crystal	space group	case	method	remark	formation enthalpy [eV]
ZnSn2MgO4	Pm	neutral Mg-on-Sn antisite defect (Mg_Sn) (site 1 of 2), vs. pure elements, 32 atoms/cell	PBEsol+D3	doubtful: it includes the strain energy of another functional's geometry	-2.08
SnRhSr	P4/nmm	neutral Rh vacancy (V_Rh), vs. pure elements, 24 atoms/cell	DFT-PBEsol	-	1.02
MoTa	P4mm	neutral Ta vacancy (V_Ta) (next to 8 Mo), in the tantalum-rich limit, using a cell of 24 atoms	PET-MAD-S 1.6 (machine-learned potential)	-	4.76
ordered Ge0.5625Si0.4375	R3m	neutral Ge vacancy (V_Ge) (site 5 of 9), in the germanium-rich limit, using a cell of 48 atoms	r²SCAN+rVV10	doubtful	2.69
Al5PdY3	P31m	neutral Al vacancy (V_Al) (6-fold site), vs. pure elements, 27 atoms/cell	DFT-PBEsol	-	2.57
TiPt9Cu2	P4/mmm	neutral Cu vacancy, 48-atom cell, from the pure elements	r²SCAN+SOC	doubtful: it includes the strain energy of another functional's geometry	1.08
AlGa2CrO6	R3	neutral Ga vacancy (V_Ga) (site 2 of 2), vs. pure elements, 40 atoms/cell	MS0	doubtful: it includes the strain energy of another functional's geometry	6.00
AlPSe3	C2/m	neutral Se-on-P antisite defect (Se_P), vs. pure elements, 30 atoms/cell	SCAN+rVV10	doubtful: it includes the strain energy of another functional's geometry	0.71
NbTa3K4O12	Im-3m	neutral native O interstitial (O_i), vs. pure elements, 40 atoms/cell	r²SCAN+D3(BJ)	doubtful: it includes the strain energy of another functional's geometry	1.87
Ni9Ga2As	P4/mmm	neutral Ni-on-Ga antisite, 48-atom cell, from the pure elements	DFT-PBEsol	-	1.81
HfTi3C2Si2	Pm	neutral C vacancy (next to 1 Hf and 5 Ti), 32-atom cell, from the pure elements	DFT-r2SCAN	-	2.72
Zr3Hf4N7	C2/m	neutral N vacancy (V_N) (site 4 of 4), vs. pure elements, 42 atoms/cell	DFT-PBEsol	-	3.44
GeS	Amm2	neutral H interstitial, 24-atom cell, Ge-rich	DFT-HSE06	doubtful: it includes the strain energy of another functional's geometry	0.89
ordered Sc0.75In0.25N	Cmmm	neutral Sc vacancy (V_Sc) (site 2 of 3), vs. pure elements, 32 atoms/cell	SevenNet-l3i5 (machine-learned potential)	-	7.21
Cu2Mg2Ca3P4	P-3m1	neutral Cu vacancy (V_Cu), vs. pure elements, 33 atoms/cell	DFT-r2SCAN	-	0.56
Ra2FeTaO6	Fm-3m	neutral O vacancy, 40-atom cell, from the pure elements	DFT-HSE06	not the ground state; doubtful: it includes the strain energy of another functional's geometry	4.21
Ti2LaSrO6	Pmn2_1	neutral La-on-Sr antisite defect (La_Sr), vs. pure elements, 40 atoms/cell	r²SCAN+SOC	doubtful: it includes the strain energy of another functional's geometry	-0.16
In4Rb	I4/mmm	neutral In vacancy (V_In) (4-fold site), in the indium-rich limit, using a cell of 25 atoms	GAM	doubtful: it includes the strain energy of another functional's geometry	0.41
PdNb6Ta	I4/mmm	neutral Ta vacancy (V_Ta), vs. pure elements, 32 atoms/cell	DFT-PBEsol	-	2.36
Cd5Mg2STe6	Cm	neutral Cd vacancy (V_Cd) (site 5 of 5), vs. pure elements, 28 atoms/cell	SevenNet-l3i5 (machine-learned potential)	-	1.67
Sc4Pt3Ag	R-3m	neutral H interstitial, 32-atom cell, from the pure elements	DFT-PBEsol	-	-0.15
RuTiBa2O6	Fm-3m	neutral Ru vacancy (V_Ru), vs. pure elements, 40 atoms/cell	SevenNet-l3i5 (machine-learned potential)	-	3.64
PtAuBi2	R-3m	neutral Au vacancy, 28-atom cell, from the pure elements	AM05	doubtful: it includes the strain energy of another functional's geometry	-0.25
Ni3Sb	Pm-3n	neutral interstitial N atom (N_i), in the nickel-rich limit, using a cell of 32 atoms	PET-OMat-S (machine-learned potential)	-	1.56
V2Ta2CN3	P3m1	neutral C-on-N antisite defect (C_N) (site 1 of 3), vs. pure elements, 32 atoms/cell	DFT-r2SCAN	-	1.70
Ag3NaS2	Fd-3m	neutral Ag-on-Na antisite defect (Ag_Na), vs. pure elements, 24 atoms/cell	DFT-r2SCAN	-	2.24
In2Pd9La	P4/mmm	neutral La-on-In antisite defect (La_In), vs. pure elements, 24 atoms/cell	DFT-r2SCAN	-	-1.55
SnGe4Si7	P3m1	neutral Si vacancy (V_Si) (site 2 of 7), vs. pure elements, 36 atoms/cell	mBEEF	doubtful: it includes the strain energy of another functional's geometry	1.31
In6P4AsSb	C2	neutral In interstitial, 36-atom cell, from the pure elements	MACE-MPA-0 (machine-learned potential)	-	2.16
CoIrScB2	I-4m2	neutral B vacancy (V_B), vs. pure elements, 25 atoms/cell	DFT-HSE06	doubtful: it includes the strain energy of another functional's geometry	2.68
Zn2NbTi	P4/mmm	neutral Nb vacancy (V_Nb), vs. pure elements, 32 atoms/cell	PET-MAD-S 1.6 (machine-learned potential)	-	1.82
Ag5La	F-43m	neutral La vacancy (V_La), in the lanthanum-rich limit, using a cell of 24 atoms	MACE-MPA-0 (machine-learned potential)	-	2.58